TiTaWRh (F-43m, No. 216) / r²SCAN / number of electrons in occupied 3d states per Ti atom: 2.8 / band center ε_3d − EF of occupied Ti states: -2.26 eV / number of electrons in occupied 5d states per Ta atom: 3.9 / band center ε_5d − EF of occupied Ta states: -2.90 eV / number of electrons in occupied 5d states per W atom: 5.3 / band center ε_5d − EF of occupied W states: -2.13 eV
CaYMgGa (F-43m) / r²SCAN / number of electrons in occupied 4d states per Y atom: 2.4 / band center ε_4d − EF of occupied Y states: -1.67 eV / number of electrons in occupied 4s states per Ga atom: 1.4 / band center ε_4s − EF of occupied Ga states: -6.19 eV / number of electrons in occupied 4p states per Ga atom: 3.1 / band center ε_4p − EF of occupied Ga states: -1.78 eV